Calculated properties

Zr<sub>6</sub>GeSb<sub>2</sub> (P-62c) by AM05 (remark: doubtful: it includes the strain energy of another functional's geometry) => total energy minus that of the P-62m configuration in which 50% of pairs are unlike 80.63 meV per atom
CoAl6Ge2 (P-62c) by PBEsol (remark: doubtful: a label or description may not fit the structure that was computed) => total energy minus that of the P-62m configuration in which 50% of pairs are unlike 171.8 meV per atom
Hf<sub>6</sub>GeAs<sub>2</sub> (P-6) by r2SCAN => total energy minus that of the P-62m configuration in which 50% of pairs are unlike 5.933 meV per atom